At the r2SCAN meta-GGA level, Al5PAs2Sb2 (Imm2) shows a ΔHf of -0.46 eV per atom.
At the r2SCAN meta-GGA level, La2AlGa (Amm2) shows a ΔHf of -0.56 eV per atom.
According to GGA-PBEsol, In2Ga2BSb5 (I-4m2) has a ΔHf of 0.13 eV per atom.
At the SevenNet-0 (machine-learned potential) level, AgAl2O3Cl (Cm) shows a ΔHf of -2.13 eV per atom.
According to HSE06 hybrid DFT, Ir2CuAl (P4/mmm) (remark: doubtful: it includes the strain energy of another functional's geometry) has a ΔHf of -0.44 eV per atom.
According to GGA-PBEsol, Zr4BiAs3Se4 (Cm) has a ΔHf of -1.08 eV per atom.
At the r²SCAN+rVV10 level, LaPtBN (P4/nmm) shows a ΔHf of -1.28 eV per atom.
At the DFT-LDA level, TiPdAu2 (Pmmn) (remark: doubtful: it includes the strain energy of another functional's geometry) shows a ΔHf of -0.50 eV per atom.
According to r2SCAN meta-GGA, NiV2Te4 (C2/m) has a ΔHf of -0.28 eV per atom.
According to HSE06 hybrid DFT, ZrPd6Sb (P4/mmm) (remark: doubtful: it includes the strain energy of another functional's geometry) has a ΔHf of -0.77 eV per atom.
According to HSE06 hybrid DFT, Re3FeB4 (Pm) has a ΔHf of -0.20 eV per atom.
At the HSE06 hybrid DFT level, ZrTa3B4 (Pmm2) (remark: doubtful: it includes the strain energy of another functional's geometry) shows a ΔHf of -0.90 eV per atom.
According to HSE06 hybrid DFT, ordered Cd0.2Zn0.8Te0.8S0.2 (I-4) has a ΔHf of -0.65 eV per atom.
According to MACE-MPA-0 (machine-learned potential), Cs2K2AuCl3 (P4/mmm) has a ΔHf of -1.59 eV per atom.
At the revTPSS level, ordered Mg0.8Zn0.2O (I4/mmm) (remark: doubtful: it includes the strain energy of another functional's geometry) shows a ΔHf of -2.51 eV per atom.
According to GGA-PBEsol, Na2LiSbSe4 (I-4) (remark: doubtful: it relaxed to a cell whose proportions differ from the given one's by over 8%) has a ΔHf of -0.70 eV per atom.